| Formula | Symmetry | Theory | Remark | Result |
|---|---|---|---|---|
| Sc6Ag5Au | Cmmm | DFT-r2SCAN | - | lightness (L*) 64; a* (CIELAB colour) 12; b* (CIELAB color) -3; CIELAB chroma C* 12 |
| CaPdAg2 | #63 | DFT-r2SCAN | - | small-sphere absorption in water over the 400–700 nm range 29 μm²/μm³; small-sphere absorption in water over the 700–1350 nm range 5.5 μm²/μm³ |
| FeGeOS | #29 | DFT-r2SCAN | - | electron m* (∥ c) 7.8 mₑ; m_e*[100] 11 mₑ; b-axis electron effective mass 21 mₑ |
| SrFeRhP2 | #119 | DFT-r2SCAN | With all its spins parallel, the crystal lies 82 meV per spin above this order in r2SCAN, which is far less than in the model. So its spins don't follow the model, and none of these values can be relied on | Néel transition temperature 286 K; T_MF 653 K; Curie–Weiss temperature -834 K; total magnon bandwidth W_mag 154 meV; maximum magnon velocity 73 km s⁻¹ |